Simulation summary

At the HSE06 on r²SCAN geometries level, an O atom (bonded to 1 In and 2 Ga; 1.90 Å from the defect) at an O vacancy holding one H (charge +1; as H on metal; the missing O was bonded to 2 In and 1 Ga; nearest metals Ga at 1.5 Å, In at 2.2 Å, In at 2.7 Å, Ga at 3.5 Å and Ga at 3.6 Å) in amorphous InGaZnO4 (cooled at 270 K/ps) (remark: such values missed their lab check; a learned potential made the glass) shows a ¹⁷O quadrupolar coupling constant C_Q of 5.58 MHz.